Calculated properties

TaNbO₅ [P2/m, no. 10] | DFT (PBEsol) | lattice constant a 5.682 Å | lattice constant b 3.559 Å | unit cell dimension c 11.98 Å | calculated density 4.851 g cm⁻³ | ⟨dNN⟩ 1.856 Å | interaxial angle β in the conventional cell 90.06 °